Calculated properties

RPBE gives an isolated sheet of Sn2SO (+1% in-plane biaxial strain) (remark: doubtful) an ionization energy of 5.03 eV.
PBEsol gives ordered Hg0.125Mg0.875S0.75Te0.25 (space group P3m1, no. 156) a formation energy of -1.07 eV per atom.
SevenNet-0 (machine-learned potential) gives ordered GeIn0.5Ga1.5S4 (space group C222, no. 21) a formation energy of -0.31 eV per atom.
PBEsol predicts that CdZn4S5 (space group P3m1) has a volume of 20.3 Å³ per atom.